{"formula": "NH2 adsorbed on bare Al(111)", "case": "coverage 0.91 per nm², intact", "xc": "RPBE", "d_min(N_ads-Al_surf) [Å]": 2.04}
{"formula": "trisilylamine adsorbed on amorphous Al2O3 with 7.2 F per nm²", "case": "coverage 0.90 × 10¹⁴ cm⁻², molecular state", "xc": "r²SCAN+rVV10", "remark": "one small patch, and a learned potential made the glass; the surface is metastable, as it has a lower form", "d_min(N_ads-Al_surf) [Å]": 2.05, "largest change in Si–N bond distance upon adsorption [Å]": 0.095, "largest change in Si–H bond distance upon adsorption [Å]": -0.016}